crystal	system	method	remark	result
(101) surface of α-cristobalite SiO2 with 4.9 Q³ silanols/nm²	band of the Si-O stretch of OH bonded to Si (mixed with the motion of the slab's own bonds; 2 modes per cell) at the reacting site before the step O-HfBr3* + H → O-HfBr2* + HBr (earlier: HfBr4 binds at O-H and loses Br as HBr), cell covering 1.6 square nanometres	rev-vdW-DF2	not checked against measurements	IR band intensity per simulation cell (electric field along the surface normal) 22 km/mol
H-passivated Si(100)-2×1 surface made up of H–Si–Si–H dimers	band of the skeletal bend at CH bonded to two C (the lower in wavenumber of 2 such; one mode per cell) at the reacting site after the step Si-H* + CoCp2 → Si-C5H5* + CoH(C5H5), cell covering 1.2 square nanometres	PBEsol	not checked against measurements; the product may have lower forms; rough, from few k-points	integrated IR absorption intensity per cell, summed over both in-plane polarisations 49 km/mol
a-HfO2 terminated by OH at an areal density of 6.7 nm⁻²	band of the O-H stretch of hydrogen-bonded OH bonded to two Hf (one mode per cell) at the reacting site before the step O-H* + MoO2Cl2 → O-MoO2Cl* + HCl, cell covering 1.2 square nanometres	r²SCAN+rVV10	not checked against measurements; one small patch, and a learned potential made the glass	IR band intensity per simulation cell (electric field along the surface normal) 9.8 km/mol
bare (0001)-oriented Ru	band of the symmetric N-C stretch of CH3 bonded to N (5 modes per cell) at the reacting site after the step Ta(NMe2)5 → Ta(NMe2)4* + NMe2*, cell covering 1.0 square nanometres	r²SCAN+rVV10	not checked against measurements; the product may have lower forms	IR band intensity per simulation cell (electric field along the surface normal) 69 km/mol
bare (110)-oriented Mo	band of the rock of CH3 bonded to N (the 3rd highest in wavenumber of 4 such; one mode per cell) at the reacting site before the step NMe2* → NMe* + CH3* (earlier: NMe2 is adsorbed alone), cell covering 1.1 square nanometres	PBEsol	not checked against measurements	IR band intensity per simulation cell (electric field along the surface normal) 0.0 km/mol
β-Si3N4(0001) covered with NH2 (6.0 nm⁻²) and NH (6.0 nm⁻²)	band of the antisymmetric N-H stretch of NH2 bonded to Hf (3 modes per cell) at the reacting site after the step N-HfCl(NH2)2* + NH3 → N-Hf(NH2)3* + HCl (earlier: HfCl4 binds at N-H and loses Cl as HCl, then NH3 replaces the grafted group's Cl with NH2, releasing HCl (twice)), cell covering 1.5 square nanometres	PBEsol	not checked against measurements; the product may have lower forms	IR band intensity per simulation cell (electric field along the surface normal) 0.2 km/mol
OH-terminated α-Al2O3(0001) with 15.3 bridging OH nm⁻²	band of the bend of CH bonded to two C and Ru (mixed with the C-C stretch of CH bonded to two C and Ru; umbrella of CH3 bonded to C; the highest in wavenumber of 5 such; 2 modes per cell) at the reacting site after the step O-H* + Ru(EtCp)2 → O-Ru(EtCp)* + EtCpH, cell covering 1.4 square nanometres	PBEsol	not checked against measurements; the product may have lower forms	IR band intensity per simulation cell (electric field along the surface normal) 0.4 km/mol
bare (111)-oriented Ir	band of the antisymmetric deformation of CH3 bonded to N (the higher in wavenumber of 2 such; 2 modes per cell) at the reacting site before the step SiMe3* → SiMe2* + Me* (earlier: SiMe3(NMe2) dissociates at its bond to NMe2), cell covering 1.0 square nanometres	r²SCAN+rVV10	not checked against measurements	IR band intensity per simulation cell (electric field along the surface normal) 1.3 km/mol
clean Ge(100)-p(2×2) with buckled dimers	band of the symmetric C-H stretch of CH3 bonded to N (one mode per cell) at the reacting site after the step SiMe3(NMe2) → SiMe3* + NMe2*, cell covering 1.3 square nanometres	rev-vdW-DF2	not checked against measurements; the product may have lower forms	IR band intensity per simulation cell (electric field along the surface normal) 5.9 km/mol
(111)-oriented diamond with hydrogen termination (one H per topmost C)	band of the torsion of CH3 bonded to N (the higher in wavenumber of 2 such; 3 modes per cell) at the reacting site after the step C-H* + Hf(NMe2)4 → C-Hf(NMe2)3* + HNMe2, cell covering 0.9 square nanometres	PBEsol	not checked against measurements; the product may have lower forms; rough, from few k-points	integrated IR absorption intensity per cell, summed over both in-plane polarisations 29 km/mol
hydroxylated monoclinic ZrO2(001), with 7.5 bridging OH per nm²	band of the antisymmetric Zr-O stretch of OH bonded to two Zr (2 modes per cell) at the reacting site after the step O-H* + MoO2Cl2 → O-MoO2Cl* + HCl, 1.1 nm² cell	rev-vdW-DF2	not checked against measurements; the product may have lower forms; less sure, as it couples to atoms that were held	IR band intensity per simulation cell (electric field along the surface normal) 7.6 km/mol
amorphous InGaZnO4 with 6.9 OH per nm²	band of the O-H stretch of OH bonded to Ga (one mode per cell) at the reacting site before the step O-H* + AlMe3 → O-AlMe2* + CH4, 1.2 nm² cell	PBEsol	not checked against measurements; one small patch, and a learned potential made the glass; rough, from few k-points	integrated IR absorption intensity per cell, summed over both in-plane polarisations 14 km/mol
bare Rh(111)	band of the bend of CH bonded to two C and Ru (mixed with the C-C stretch of CH bonded to two C and Ru; the 4th highest in wavenumber of 6 such; 2 modes per cell) at the reacting site after the step RuCp2 → Ru(C5H5)* + C5H5*, 1.0 nm² cell	r²SCAN+rVV10	not checked against measurements; the product may have lower forms	IR band intensity per simulation cell (electric field along the surface normal) 0.0 km/mol
clean AlN(10-10)	band of the C-H stretch of CH3 bonded to N (the 3rd highest in wavenumber of 6 such; one mode per cell) at the reacting site after the step Hf(NMe2)4 → Hf(NMe2)3* + NMe2*, cell covering 0.9 square nanometres	PBEsol	not checked against measurements; the product may have lower forms	IR band intensity per simulation cell (electric field along the surface normal) 0.6 km/mol